| formula | space group | theory | mean atomic volume [Å³/atom] |
|---|---|---|---|
| SnCl2F2 | C2/c | r2SCAN+rVV10 | 22.1 |
| Co4Al3Ge | Pmmm | r²SCAN | 11.5 |